Simulation summary

hydroxylated α-Al2O3(0001), with 15.3 bridging OH per nm², reaction O-H* + O-SiHCl2* → (O)2SiHCl* + HCl (later ligand exchange; following O-H* + SiHCl3 → O-SiHCl2* + HCl; the grafted Si is bonded to one O of the surface), 1.37 nm² cell by transition-state theory on r2SCAN+rVV10 (remark: this method missed its lab check on barriers; the products lie above the transition state) → log10 of the rate constant of crossing the barrier in s⁻¹ (100 °C) 6.4, log10 of the rate constant of crossing the barrier in s⁻¹ (200 °C) 7.6, log10 of the rate constant of crossing the barrier in s⁻¹ (300 °C) 8.4, log10 of the rate constant of crossing the barrier in s⁻¹ (400 °C) 9.0
single Pd atom on a freestanding h-BN sheet, one layer thick, with a divacancy by HSE06+rVV10 on r2SCAN+rVV10 geometries (remark: not checked against measurements; leaving the opening costs more) → barrier to pass through the sheet from where it lands 0.75 eV
InGaZnO4 (space group P2/m), Zn on the Ga site, Ga and Zn ordered in rows, charge +1, spin 1, about Cs symmetry, nucleus: Ga with 5 O at 1.85 to 2.15 Å, 1.93 Å from the atom with the most spin, mean of 2 alike by hybrid DFT (HSE06) → net spin on the atom (in its Voronoi cell) -0.010 electrons, net s spin on the atom (in its PAW sphere) -0.004 electrons, net p spin on the atom (in its PAW sphere) -0.009 electrons, net d spin on the atom (in its PAW sphere) -0.001 electrons
gas-phase reaction Si(NMe2)3(dmp) → Si(NMe2)3 + dmp, dmp: 3-dimethylaminopropyl by CCSD(T)//PBE0-D3(BJ) (remark: not checked against measurements) → bond dissociation enthalpy at 298 K 375.8 kJ/mol
bcc Mo Σ3(110) twist GB with Si solute, substituting for Mo, 4.75 solute atoms per nm² by r2SCAN + Landauer transport (remark: this method missed its lab check on pure metals' clean boundaries; may not be converged) → specific resistance added to the clean boundary's 0.297 fΩ m², specific resistance 1.06 fΩ m², mean electron reflection probability 55.0 %, Landauer conductance per area 0.5205 ×10¹⁵ S/m²
non-crystalline Si3N4 with 4.3 NH2 and 4.3 NH groups per square nanometre and MoOF3 grafted onto N by reaction of MoOF4 with a surface N-H group (HF released), reaction MoOF3* + H2 → MoHF3(OH)*, 1.16 nm² cell, gas at 10 Pa by transition-state theory on r2SCAN+rVV10 (remark: not checked against measurements; its edge-sharing tetrahedra may be unusually reactive; one patch of a glass that a learned potential made; the slab has a lower form; with estimated vibrations) → log10 of the prefactor of the reaction from the adsorbed state in s⁻¹ (250 °C) 11.9, log10 of the rate constant of the reaction from the adsorbed state in s⁻¹ (250 °C) -9.8
gaseous SiF4(NH3) by PBE0-D3(BJ) → Si-F distance (centre to ligand) 1.599 Å, Si-N distance (centre to ligand) 2.069 Å, intrinsic atomic orbital charge on the central Si 2.05 e, Bader charge on the central Si 3.34 e
TiO2 in the rutile structure with Al on 2 of the Ti sites and 1 O site left vacant in 8 formula units, lowest arrangement found, (001) film at -2% biaxial strain, space group Cm by DD-PBE0 on r2SCAN+rVV10 geometries (remark: not checked against measurements) → theoretical band gap 3.82 eV
α-MoO3 (010), clean surface, ligand transfer O* + BF3 → O-BF2* + F*, which hands F to a top Mo atom (originally bonded to 6 O), 1.29 nm² cell by HSE06-D3(BJ)//r2SCAN+rVV10 (remark: not checked against measurements; the slab may be too thin) → adsorption energy before reaction (negative if bound) -0.18 eV
TiTaN2 (space group I41/amd), diffusion of N-site Ru via N vacancies, an ordered alloy by PBEsol on r2SCAN geometries (remark: the same calculation in r2SCAN missed its lab check; diffusion in real samples may be far faster) → activation energy of diffusion with equilibrium vacancies (against N2) 4.14 eV
an adlayer of OH on Si-terminated tetragonal MoSi2(112), 1.24 nm² cell by rev-vdW-DF2 → work function (0.8 per nm²) 4.57 eV, mean Bader charge per adsorbate (0.8 per nm²) -0.81 e, work function (3.2 per nm²) 4.61 eV, mean Bader charge per adsorbate (3.2 per nm²) -0.81 e, work function (4.8 per nm²) 4.66 eV, mean Bader charge per adsorbate (4.8 per nm²) -0.81 e
t-ZrO2 (P42/nmc), stress-free by DFT-PBEsol (remark: the same calculation in r2SCAN+rVV10 missed its lab check) → mean static permittivity (at fixed strain) 51.5, lowest principal static permittivity (at fixed strain) 19.5, middle principal static permittivity (at fixed strain) 66.8, highest principal static permittivity (at fixed strain) 68.3
O vacancy in an Pt(111)/monoclinic HfO2(010)/Pt(111) stack, 4.1 Å from the electrode's outer plane at interface 1, in the monoclinic HfO2, at a site bonded to 3 Hf, 9.4×10¹³ per cm² by DFT (r2SCAN) (remark: one site in one model; the defect moves or rebonds away from this site; includes another atom's leaving its site; not checked against measurements) → formation energy at the electrode's Fermi level (against O2 molecules) 2.70 eV, scavenging energy to move this site's O into the electrode (negative if favourable) (between the electrode's inner atoms) 3.79 eV, energy to move this site's O to the nearer interface (negative if favourable) 0.17 eV
the reaction 2 Rh(Me-amd)(CO)2(g) + 9 AlH3(N(CH3)3)(g) → Rh2Al9(s) + 2 CH3NC(CH3)NCH2(g) + 9 N(CH3)3(g) + 4 CO(g) + 29/2 H2(g), Me-amd: N,N'-dimethylacetamidinate by r2SCAN+rVV10//rev-vdW-DF2 (remark: this method missed its lab check, putting depositions too far uphill) → electronic reaction energy 0.08 eV, reaction free energy with each gas at 1 bar (200 °C) -11.83 eV, reaction free energy with each gas at 1 bar (300 °C) -14.07 eV, reaction free energy with each gas at 1 bar (400 °C) -16.34 eV
Pt in place of one W atom 5.1 Å below the Si-terminated tetragonal WSi2(112) surface by BEEF-vdW on rescaled rev-vdW-DF2 geometries (remark: the same calculation in rev-vdW-DF2 missed its lab check on pure metals) → substitution energy (Pt taken from solid Pt, W returned to solid W) 1.09 eV
aqueous acid–base equilibrium [MoO2(C2O4)(H2O)2] ⇌ H⁺ + [MoO2(C2O4)(OH)(H2O)]⁻, ligand, in any protonation state: oxalate by PBE0-D3(BJ)/SMD//B3LYP-D4 with 12 explicit outer waters (remark: the same calculation in ωB97M-V/SMD missed its lab check; the method's mean absolute error on like measurements is 2.2 log units) → pKa at 25 °C -2.0